DFT results

Calculations on TaTiC2 (P4/mmm) with revPBE yield a N(E) within ~0.2 eV of EF of 0.306 states/eV per atom and an average electron speed at the Fermi level of 6.831 10⁵ m/s. Calculations on MnNbO2S2 (Pm) (under 8 GPa) with PW91 yield a N(E) within ~0.2 eV of EF of 0.337 states/eV per atom, a degree of spin polarisation around EF of 44.40 % and a highest spin magnetic moment among all atomic sites of 3.449 Bohr magnetons. Calculations on hcp Au (P63/mmc) (+1% biaxial strain in the (11-20) plane) with optB88-vdW yield a N(E) within ~0.2 eV of EF of 0.290 states/eV per atom, a strain energy per atom of 0.087 meV atom⁻¹ and an average in-plane stress (σxx + σyy)/2 (tensile > 0) of 0.362 GPa. Calculations on Ni2Si (P6_3/mmc) (lattice fixed to that of Ni2Ge) with revTPSS yield a N(E) within ~0.2 eV of EF of 0.585 states/eV per atom and a highest spin magnetic moment among all atomic sites of 0.000 Bohr magnetons.